First-principles data

Within HSE06-D3(BJ)//r²SCAN+rVV10, MoO2Cl2 adsorbed on a full inhibitor layer of trimethoxy(phenyl)silane (bound by SiPh(OMe)3 + H* → SiC8H11O2* + CH4O; 2.1 per nm²), less one molecule per cell, on amorphous SiO2 with 4.1 OH per nm² (1.45 nm² cell) (remark: not checked against measurements; one patch of a glass that a learned potential made; the reference layer relaxed to a lower form; the slab has a lower form) is found to have an adsorption energy for molecular (undissociated) adsorption, negative if favourable of -1.10 eV.